## ordered Zr2Si0.5Ge0.5AsTe2 [I-42m]
rev-vdW-DF2 results
remark: doubtful: the cells may differ in a second way, such as a distortion that only some of them made, so their differences needn't come from the stated change
energy of mixing from Zr2GeAsTe2 and Zr2SiAsTe2 in the P-4m2 structure: 9.448 meV/atom